DFT results

DFT-r2SCAN gives SnMnO3 [R3c, rhombohedral] a largest altermagnetic band splitting of 0.11 eV, an average AM spin splitting of 0.028 eV and an energy by which the lowest altermagnetic ordering is favored over its best non-AM competitor of 8.1 meV per magnetic atom.
DFT-r2SCAN predicts that CoBaN [Pnma, orthorhombic] has a largest altermagnetic band splitting of 0.04 eV, an average AM spin splitting of 0.004 eV and an energy by which the lowest altermagnetic ordering is favored over its best non-AM competitor of 1.6 meV per magnetic atom.
DFT-r2SCAN gives NiFeO(PO4) [Pnma] a largest altermagnetic band splitting of 0.15 eV, an average AM spin splitting of 0.019 eV and an energy by which the lowest altermagnetic ordering is favored over its best non-AM competitor of 10.6 meV per magnetic atom.
r²SCAN+U predicts that Ni2O5S [I4_1/amd, tetragonal] has a largest altermagnetic band splitting of 0.54 eV, an average AM spin splitting of 0.115 eV and an energy by which the lowest altermagnetic ordering is favored over its best non-AM competitor of 0.6 meV per magnetic atom.
DFT-r2SCAN gives Sr2CoGe2O7 [P-421m] a largest altermagnetic band splitting of 0.00 eV, an average AM spin splitting of 0.000 eV and an energy by which the lowest altermagnetic ordering is favored over its best non-AM competitor of 0.0 meV per magnetic atom.